Calculated properties

Formula & Symmetry & Theory & Magnetic moment [μB per atom] \\
\hline
MoGeAs & C2/m & DFT (r2SCAN) & 0.0 \\